Computed values

With r2SCAN meta-GGA, we obtain for Sc<sub>3</sub>Ir<sub>2</sub>Zn (P4/mmm) (remark: metallic, and in good metals electrons carry most of the heat) a Wiedemann–Franz estimate of κ<sub>e</sub> at room temperature of 57 W/(m K), a Pugh ratio (K/G) of 1.82, a longitudinal acoustic velocity of 4.92 km/s, a sound velocity v<sub>T</sub> (shear mode) of 2.77 km/s, a v<sub>m</sub> of 3.08 km/s, a Debye temperature θ<sub>D</sub> of 356 K and a minimal lattice thermal conductivity (k<sub>min</sub>) of 0.87 W/(m K). With r2SCAN meta-GGA, we obtain for LaNiPtZn (R3m) (remark: metallic, and in good metals electrons carry most of the heat) a Wiedemann–Franz estimate of κ<sub>e</sub> at room temperature of 32 W/(m K), a Pugh ratio (K/G) of 2.83, a longitudinal acoustic velocity of 3.70 km/s, a sound velocity v<sub>T</sub> (shear mode) of 1.82 km/s, a v<sub>m</sub> of 2.04 km/s, a Debye temperature θ<sub>D</sub> of 225 K and a minimal lattice thermal conductivity (k<sub>min</sub>) of 0.56 W/(m K). Calculations on Hf<sub>3</sub>N<sub>2</sub> (R3m) with r2SCAN meta-GGA (remark: metallic, and in good metals electrons carry most of the heat) yield a Wiedemann–Franz estimate of κ<sub>e</sub> at room temperature of 9.1 W/(m K), a Pugh ratio (K/G) of 2.07, a longitudinal acoustic velocity of 5.09 km/s, a sound velocity v<sub>T</sub> (shear mode) of 2.76 km/s, a v<sub>m</sub> of 3.08 km/s, a Debye temperature θ<sub>D</sub> of 381 K and a minimal lattice thermal conductivity (k<sub>min</sub>) of 1.0 W/(m K). With r2SCAN meta-GGA, we obtain for TiIr<sub>7</sub> (Fm-3m) (remark: metallic, and in good metals electrons carry most of the heat) a Wiedemann–Franz estimate of κ<sub>e</sub> at room temperature of 80 W/(m K), a Pugh ratio (K/G) of 1.55, a longitudinal acoustic velocity of 5.65 km/s, a sound velocity v<sub>T</sub> (shear mode) of 3.33 km/s, a v<sub>m</sub> of 3.69 km/s, a Debye temperature θ<sub>D</sub> of 453 K and a minimal lattice thermal conductivity (k<sub>min</sub>) of 1.2 W/(m K). Calculations on Ca<sub>4</sub>Ir<sub>7</sub>Sb<sub>6</sub> (Im-3m) with r2SCAN meta-GGA (remark: metallic, and in good metals electrons carry most of the heat) yield a Wiedemann–Franz estimate of κ<sub>e</sub> at room temperature of 7.6 W/(m K), a Pugh ratio (K/G) of 1.70, a longitudinal acoustic velocity of 4.57 km/s, a sound velocity v<sub>T</sub> (shear mode) of 2.62 km/s, a v<sub>m</sub> of 2.91 km/s, a Debye temperature θ<sub>D</sub> of 322 K and a minimal lattice thermal conductivity (k<sub>min</sub>) of 0.75 W/(m K). With r2SCAN meta-GGA, we obtain for ZrNi<sub>4</sub>Cu (F-43m) (remark: metallic, and in good metals electrons carry most of the heat) a Wiedemann–Franz estimate of κ<sub>e</sub> at room temperature of 53 W/(m K), a Pugh ratio (K/G) of 2.16, a longitudinal acoustic velocity of 6.01 km/s, a sound velocity v<sub>T</sub> (shear mode) of 3.21 km/s, a v<sub>m</sub> of 3.59 km/s, a Debye temperature θ<sub>D</sub> of 462 K and a minimal lattice thermal conductivity (k<sub>min</sub>) of 1.3 W/(m K). With r2SCAN meta-GGA, we obtain for Au<sub>5</sub>InSb (P4/mmm) (remark: metallic, and in good metals electrons carry most of the heat) a Wiedemann–Franz estimate of κ<sub>e</sub> at room temperature of 31 W/(m K), a Pugh ratio (K/G) of 6.61, a longitudinal acoustic velocity of 3.00 km/s, a sound velocity v<sub>T</sub> (shear mode) of 1.06 km/s, a v<sub>m</sub> of 1.21 km/s, a Debye temperature θ<sub>D</sub> of 132 K and a minimal lattice thermal conductivity (k<sub>min</sub>) of 0.38 W/(m K). Calculations on LaSc2O2N (P-3m1) with r2SCAN meta-GGA (remark: metallic, and in good metals electrons carry most of the heat) yield a Wiedemann–Franz estimate of κ<sub>e</sub> at room temperature of 53 W/(m K), a Pugh ratio (K/G) of 1.40, a longitudinal acoustic velocity of 7.50 km/s, a sound velocity v<sub>T</sub> (shear mode) of 4.54 km/s, a v<sub>m</sub> of 5.02 km/s, a Debye temperature θ<sub>D</sub> of 637 K and a minimal lattice thermal conductivity (k<sub>min</sub>) of 1.7 W/(m K).